Simulation summary

compound; case; functional; remark; enthalpy relative to the separated reactants at 298 K [kJ mol⁻¹]
reactant complex of the gas-phase reaction Ru(acac)2(CO)2 + C6H5OH → Ru(OC6H5)(acac)(CO)2 + Hacac; "singlet; second reactant: a molecular model of a phenolic hydroxyl; surface modeled: an oxidised carbon mask, or a resist; Hacac: acetylacetone (enol), acac: acetylacetonate"; r2SCAN-D4//ωB97X-D3(BJ); not checked against measurements; -46.1
reactant complex of the gas-phase ligand exchange AlF3 + Si(CH3)3(N(CH3)2) → Al(N(CH3)2)F2 + SiF(CH3)3; singlet; PBE0-D3(BJ)//ωB97X-D3(BJ); not checked against measurements; -183.0
exit-channel complex of the gas-phase Zr(CH3)F3 + Al(CH3)3 → Zr(CH3)2F2 + Al(CH3)2F ligand exchange; singlet; r2SCAN-D4//ωB97X-D3(BJ); not checked against measurements; -123.2
pre-reactive complex for the protonolysis reaction TaClF4 + HCl → TaCl2F3 + HF in the gas phase; singlet; ωB97M-V//ωB97X-D3(BJ); not checked against measurements; -27.9
pre-reaction complex of the gas-phase ligand exchange HfH(CH3O)3 + AlH3 → HfH2(CH3O)2 + AlH2(CH3O); singlet; r2SCAN-D4//ωB97X-D3(BJ); not checked against measurements; -139.0
the product complex of the gas-phase protolysis Ni(CH2CHCH2)Cp + PH3 → Ni(PH2)Cp + CH3CHCH2; singlet; r2SCAN-D4//ωB97X-D3(BJ); not checked against measurements; -63.6
ZrCl4·(CH3)3CNH2 adduct preceding gas-phase protolysis to Zr((CH3)3CNH)Cl3 and HCl; singlet; ωB97M-V//ωB97X-D3(BJ); not checked against measurements; -97.8
the product complex of the gas-phase ligand exchange Co(CH2CHCH2)(CO)3 + Al(C2H5)3 → Co(C2H5)(CO)3 + Al(CH2CHCH2)(C2H5)2; singlet; PBE0-D3(BJ)//ωB97X-D3(BJ); not checked against measurements; 19.7
reactant complex (RC) of the oxidative addition RhCl(CO)(g) + Cl2(g) → RhCl3(CO)(g); triplet; PW6B95-D3(BJ)//ωB97X-D3(BJ); not checked against measurements; -31.1
pre-reaction complex of the gas-phase ligand exchange Nb(CH3)2Cl3 + Al(CH3)3 → Nb(CH3)3Cl2 + Al(CH3)2Cl; singlet; PW6B95-D3(BJ)//ωB97X-D3(BJ); not checked against measurements; -33.8
the reactant complex of the gas-phase ligand exchange ScBr3 + Ga(CH3)3 → Sc(CH3)Br2 + Ga(CH3)2Br; singlet; ωB97M-V//ωB97X-D3(BJ); not checked against measurements; -79.6
reactant complex of the gas-phase abstraction Co(EtCp)2 + H → Co(cyclo[C(CHCH3)CHCHCHCH])(EtCp) + H2; triplet; ωB97M-V//ωB97X-D3(BJ); not checked against measurements; -91.8
initial complex [Sb(N(CH3)2)3, H] of the gas-phase abstraction channel giving Sb(CH3NCH2)(N(CH3)2)2 + H2; doublet; PW6B95-D3(BJ)//ωB97X-D3(BJ); not checked against measurements; -44.8
exit-channel complex of the gas-phase MoOCl3 + SiCl3 → MoOCl2 + SiCl4 abstraction; triplet; r2SCAN-D4//ωB97X-D3(BJ); not checked against measurements; -106.8
the product complex of the gas-phase ligand exchange MoO2(acac)2 + Zn(C2H5)2 → MoO2(C2H5)(acac) + Zn(C2H5)(acac); "singlet; acac: acetylacetonate"; r2SCAN-D4//ωB97X-D3(BJ); not checked against measurements; -100.6
pre-reaction complex of the gas-phase ligand exchange GeCl2(CH3)2 + Al(CH3)3 → GeCl(CH3)3 + Al(CH3)2Cl; singlet; PW6B95-D3(BJ)//ωB97X-D3(BJ); not checked against measurements; -38.7
intermediate in the gas-phase formation of Ta(CH3)F4 and In(CH3)2F from TaF5 and In(CH3)3 via ligand exchange; singlet, with both the old and the new bonds; ωB97M-V//ωB97X-D3(BJ); not checked against measurements; -74.1
reactant complex of the gas-phase oxidative addition Ir(MeCp) + H2S → IrH(MeCp)(SH); triplet; PW6B95-D3(BJ)//ωB97X-D3(BJ); "not checked against measurements; strong spin-orbit coupling is left out"; -160.4
reactant complex of the gas-phase ligand exchange Rh(EtCp)(cod) + AlCl3 → Rh(cod)Cl + Al(EtCp)Cl2; "singlet; cod: 1,5-cyclooctadiene"; ωB97M-V//ωB97X-D3(BJ); not checked against measurements; -90.1
the product complex of the gas-phase ligand exchange WH3Cl3 + SiH4 → WH4Cl2 + SiH3Cl; singlet; PW6B95-D3(BJ)//ωB97X-D3(BJ); not checked against measurements; 14.1
reactant complex of the gas-phase ligand exchange Ir(acac)(cod) + Al(CH3)3 → Ir(CH3)(cod) + Al(acac)(CH3)2; "singlet; acac: acetylacetonate, cod: 1,5-cyclooctadiene"; r2SCAN-D4//ωB97X-D3(BJ); not checked against measurements; -58.4
an intermediate of the gas-phase ligand exchange Ru(CH3)Cp(CO)2 + AlCl3 → Ru(CH3)Cl(CO)2 + AlCpCl2; singlet, with both the old and the new bonds; r2SCAN-D4//ωB97X-D3(BJ); not checked against measurements; -24.6
the reactant complex of the gas-phase abstraction Hf(CH3O)4 + O → Hf(CH3O)3(HCHO) + OH; triplet; PBE0-D3(BJ)//ωB97X-D3(BJ); not checked against measurements; -48.2
product complex of the gas-phase silylation Ni(tmeda)Cl2 + SiH4 → Ni(tmeda)(SiH3)Cl + HCl; "triplet; tmeda: tetramethylethylenediamine"; ωB97M-V//ωB97X-D3(BJ); not checked against measurements; 109.4
the reactant complex of the gas-phase ligand exchange SiH3F + BH3 → SiH4 + BH2F; singlet; PW6B95-D3(BJ)//ωB97X-D3(BJ); not checked against measurements; -74.0
product complex of the gas-phase protolysis Rh(EtCp)(CO)2 + PH3 → Rh(PH2)(CO)2 + EtCpH; "singlet; EtCpH: 1-ethylcyclopentadiene"; ωB97M-V//ωB97X-D3(BJ); not checked against measurements; 42.3
the product complex of the gas-phase ligand exchange TiH3F + SiH4 → TiH4 + SiH3F; singlet; ωB97M-V//ωB97X-D3(BJ); not checked against measurements; 60.0
product complex of the gas-phase protolysis YCp3 + HI → YCp2I + CpH; singlet; ωB97M-V//ωB97X-D3(BJ); not checked against measurements; -108.0
product complex of the gas-phase ligand exchange Pt(CH3)2(cod) + SiCl4 → Pt(CH3)(cod)Cl + SiCl3CH3; "singlet; cod: 1,5-cyclooctadiene"; ωB97M-V//ωB97X-D3(BJ); not checked against measurements; -82.7
protonolysis intermediate (Rh(CH2CHCH2)(CO)2 + PH3 → Rh(PH2)(CO)2 + CH3CHCH2, gas phase); singlet, whose only reacting bonds are the old Rh-C and the new Rh-P; PBE0-D3(BJ)//ωB97X-D3(BJ); not checked against measurements; 23.1
an intermediate of the gas-phase ligand exchange W(CH3)F5 + Al(CH3)3 → W(CH3)2F4 + Al(CH3)2F; singlet, with both the old and the new bonds; r2SCAN-D4//ωB97X-D3(BJ); not checked against measurements; -86.7
reactant complex of the gas-phase abstraction Al(CH3CH(CH3)O)(CH3)2 + O → Al(CH3CH(CH2)O)(CH3)2 + OH; triplet; PW6B95-D3(BJ)//ωB97X-D3(BJ); not checked against measurements; -154.8